Computed values

With r2SCAN+rVV10, we obtain for the reaction O-H* + GeCl4 + H2O → O-GeCl3* + HCl + H2O (first ligand exchange) on α-cristobalite SiO$_{2}$(101) with a single-silanol density of 4.9 nm⁻² (slab area 1.63 nm² per cell) a highest occupied level of the slab relative to the vacuum level before the reaction of -8.31 eV, a lowest unoccupied energy level of the starting slab with respect to vacuum of -1.60 eV, a post-reaction HOMO level of the slab relative to E$_{vac}$ (any gaseous by-product removed) of -8.00 eV and a vacuum-aligned lowest empty level of the slab after reaction and purge of any gaseous product of -3.18 eV.